First-principles data

free-standing HfO2 slab (parent phase: polar orthorhombic Pca21, orientation: (100), cation layers: 6), polar axis along c, 2 O per surface replaced by 2 F each, per 25 Å² cell by HSE06 on r2SCAN+rVV10 geometries (remark: not checked against measurements; the bare film is only metastable) -> substitution energy per O replaced with 2 F, relative to the clean slab, with HF as reactant and H2O as by-product (negative if exothermic) -2.052 eV, ionization energy shift with respect to the bare film (referenced to the bulk band edge, average of both faces) 1.55 eV
free-standing Hf0.5Zr0.5O2 slab (parent phase: polar orthorhombic Pca21, orientation: (101), cation layers: 8), polar axis along c, alternating Hf and Zr planes, 1 HF adsorbed per 37 Å² surface cell on each side by r2SCAN on r2SCAN+rVV10 geometries (remark: not checked against measurements; includes the effect of the field from its faces' net charge; the bare film is only metastable; it may have no barrier to the lower form; only metastable) -> average adsorption energy E_ads per HF molecule, referenced to the clean slab (negative if favourable) -2.914 eV
free-standing ZrO2 slab (parent phase: polar orthorhombic Pca21, orientation: (001), cation layers: 6), 1×2 slab, polar c axis, OH⁻ and H⁺ adsorbed on the positive and negative faces respectively, 2 of each per 53 Å² cell by r2SCAN on r2SCAN+rVV10 geometries (remark: not checked against measurements; rough, as the bare film leaves this phase) -> reaction energy relative to the bare film per pair of charges added to the surfaces, with uptake of H2O (negative if favorable) -0.955 eV